Computed values

1. AgCuAl3 in P3m1, (0001) biaxial strain, ε = -1.6%: GGA-PBEsol lattice parameter a 4.162 Å, lattice constant c 15.71 Å, density 5.337 g/cm³, average distance from each atom to its closest neighbor 2.506 Å, d_min(Al–first shell) 2.447 Å, d_max from Al to its first coordination shell 3.208 Å
2. AlGe2TaO6 in P4/mmm: GGA-PBEsol volume 11.4 Å^3/atom
3. Sc5In2N7 in C2/m: r²SCAN lattice parameter a 14.06 Å, cell length b 3.231 Å, lattice constant c 7.857 Å, density 5.542 g/cm³, average distance from each atom to its closest neighbor 2.251 Å, angle β between the conventional lattice vectors a and c 111.9 °
4. ordered CdSe0.5Te0.5 in R3m, (0001) biaxial strain, ε = +2%: GGA-PBEsol strain energy 5.402 meV per atom, average in-plane normal stress (+ tensile, − compressive) 1.488 GPa